r2SCAN run on tetragonal CePdGa5 (space group P4/mmm) finished: states at the Fermi level per eV per atom of its element (Ce 5d) = 0.35, states at the Fermi level per eV per atom of its element (Ce 4f) = 1.60, states at the Fermi level per eV per atom of its element (Pd 4d) = 0.13, states at the Fermi level per eV per atom of its element (Ga 4s) = 0.057, states at the Fermi level per eV per atom of its element (Ga 4p) = 0.24
r2SCAN run on trigonal Ba3In2PaO9 (space group P-3m1) finished: states at the Fermi level per eV per atom of its element (Ba 5d) = 0.014, states at the Fermi level per eV per atom of its element (In 5s) = 0.002, states at the Fermi level per eV per atom of its element (In 5p) = 0.011, states at the Fermi level per eV per atom of its element (Pa 6d) = 0.008, states at the Fermi level per eV per atom of its element (Pa 5f) = 0.16, states at the Fermi level per eV per atom of its element (O 2p) = 0.49
r2SCAN run on orthorhombic Ca3Al2Ge3 (space group Cmcm) finished: states at the Fermi level per eV per atom of its element (Ca 3d) = 0.055, states at the Fermi level per eV per atom of its element (Al 3p) = 0.028, states at the Fermi level per eV per atom of its element (Ge 4s) = 0.004, states at the Fermi level per eV per atom of its element (Ge 4p) = 0.039
r2SCAN run on hexagonal Mg3Rh2PtZn3 (space group P-62m) finished: states at the Fermi level per eV per atom of its element (Rh 4d) = 0.43, states at the Fermi level per eV per atom of its element (Pt 5d) = 0.10, states at the Fermi level per eV per atom of its element (Zn 3d) = 0.008
r²SCAN+U run on monoclinic Nb9MoO25 (space group C2) finished: states at the Fermi level per eV per atom of its element (Nb 4d) = 0.56, states at the Fermi level per eV per atom of its element (Mo 4d) = 0.070, states at the Fermi level per eV per atom of its element (O 2p) = 0.010
r2SCAN run on orthorhombic Y3Pd3Al (space group Cmcm) finished: states at the Fermi level per eV per atom of its element (Y 4d) = 0.67, states at the Fermi level per eV per atom of its element (Pd 4d) = 0.14, states at the Fermi level per eV per atom of its element (Al 3p) = 0.68
r²SCAN+rVV10 run on tetragonal PbHgO (space group P4/nmm) finished: states at the Fermi level per eV per atom of its element (Pb 6s) = 0.030, states at the Fermi level per eV per atom of its element (Pb 6p) = 0.013, states at the Fermi level per eV per atom of its element (Hg 5d) = 0.00, states at the Fermi level per eV per atom of its element (O 2p) = 0.045
r2SCAN run on orthorhombic YZnIn (space group Imm2) finished: states at the Fermi level per eV per atom of its element (Y 4d) = 0.99, states at the Fermi level per eV per atom of its element (Zn 3d) = 0.012, states at the Fermi level per eV per atom of its element (In 5s) = 0.013, states at the Fermi level per eV per atom of its element (In 5p) = 0.18
r2SCAN run on tetragonal MgPd2Au (space group P4/mmm) finished: states at the Fermi level per eV per atom of its element (Pd 4d) = 0.39, states at the Fermi level per eV per atom of its element (Au 5d) = 0.086
r2SCAN run on monoclinic TiNb5C6 (space group C2/m) finished: states at the Fermi level per eV per atom of its element (Ti 3d) = 0.51, states at the Fermi level per eV per atom of its element (Nb 4d) = 0.50, states at the Fermi level per eV per atom of its element (C 2p) = 0.16
r2SCAN run on tetragonal Ca2Ni4GeSb3 (space group P-4m2) finished: states at the Fermi level per eV per atom of its element (Ca 3d) = 0.30, states at the Fermi level per eV per atom of its element (Ni 3d) = 0.62, states at the Fermi level per eV per atom of its element (Ge 4s) = 0.10, states at the Fermi level per eV per atom of its element (Ge 4p) = 0.28, states at the Fermi level per eV per atom of its element (Sb 5s) = 0.040, states at the Fermi level per eV per atom of its element (Sb 5p) = 0.41
r2SCAN run on trigonal Li3AmP2 (space group P-3m1) finished: states at the Fermi level per eV per atom of its element (Am 6d) = 0.20, states at the Fermi level per eV per atom of its element (Am 5f) = 1.83, states at the Fermi level per eV per atom of its element (P 3p) = 0.43
r2SCAN run on Ba2AuGa7 (space group P4mm) finished: states at the Fermi level per eV per atom of its element (Ba 5d) = 0.30, states at the Fermi level per eV per atom of its element (Au 5d) = 0.080, states at the Fermi level per eV per atom of its element (Ga 4s) = 0.039, states at the Fermi level per eV per atom of its element (Ga 4p) = 0.25
r²SCAN+U run on monoclinic Ni2P5O15 (space group P2/c) finished: states at the Fermi level per eV per atom of its element (Ni 3d) = 0.96, states at the Fermi level per eV per atom of its element (P 3p) = 0.014, states at the Fermi level per eV per atom of its element (O 2p) = 0.36
r2SCAN run on NbCoSi (space group Pnma) finished: states at the Fermi level per eV per atom of its element (Nb 4d) = 0.29, states at the Fermi level per eV per atom of its element (Co 3d) = 0.40, states at the Fermi level per eV per atom of its element (Si 3p) = 0.038
r2SCAN run on Nb2CrMn3 (space group R-3m) finished: states at the Fermi level per eV per atom of its element (Nb 4d) = 1.13, states at the Fermi level per eV per atom of its element (Cr 3d) = 0.60, states at the Fermi level per eV per atom of its element (Mn 3d) = 0.55
r2SCAN run on Pd6Au2Sb (space group C2/m) finished: states at the Fermi level per eV per atom of its element (Pd 4d) = 0.55, states at the Fermi level per eV per atom of its element (Au 5d) = 0.13, states at the Fermi level per eV per atom of its element (Sb 5s) = 0.18, states at the Fermi level per eV per atom of its element (Sb 5p) = 0.46
r2SCAN run on tetragonal Ca2Mg (space group I4/mmm) finished: states at the Fermi level per eV per atom of its element (Ca 3d) = 0.86
r2SCAN run on monoclinic Co2Ni5Rh5 (space group C2/m) finished: states at the Fermi level per eV per atom of its element (Co 3d) = 0.88, states at the Fermi level per eV per atom of its element (Ni 3d) = 0.83, states at the Fermi level per eV per atom of its element (Rh 4d) = 0.84
r2SCAN run on Y3In (space group Immm) finished: states at the Fermi level per eV per atom of its element (Y 4d) = 0.90, states at the Fermi level per eV per atom of its element (In 5s) = 0.007, states at the Fermi level per eV per atom of its element (In 5p) = 0.37
r2SCAN run on monoclinic ordered ScPdGa0.5Al1.5 (space group Cm) finished: states at the Fermi level per eV per atom of its element (Sc 3d) = 0.81, states at the Fermi level per eV per atom of its element (Pd 4d) = 0.13, states at the Fermi level per eV per atom of its element (Ga 4s) = 0.024, states at the Fermi level per eV per atom of its element (Ga 4p) = 0.28, states at the Fermi level per eV per atom of its element (Al 3p) = 0.28
r2SCAN run on CrMn3Ir12 (space group P4/mmm) finished: states at the Fermi level per eV per atom of its element (Cr 3d) = 0.55, states at the Fermi level per eV per atom of its element (Mn 3d) = 0.55, states at the Fermi level per eV per atom of its element (Ir 5d) = 0.82
r2SCAN run on tetragonal La2Pt4InSi3 (space group P-4m2) finished: states at the Fermi level per eV per atom of its element (La 5d) = 0.70, states at the Fermi level per eV per atom of its element (La 4f) = 0.076, states at the Fermi level per eV per atom of its element (Pt 5d) = 0.30, states at the Fermi level per eV per atom of its element (In 5s) = 0.037, states at the Fermi level per eV per atom of its element (In 5p) = 0.43, states at the Fermi level per eV per atom of its element (Si 3p) = 0.38
r2SCAN run on HfFe4Au (space group F-43m) finished: states at the Fermi level per eV per atom of its element (Hf 5d) = 0.47, states at the Fermi level per eV per atom of its element (Fe 3d) = 0.29, states at the Fermi level per eV per atom of its element (Au 5d) = 0.063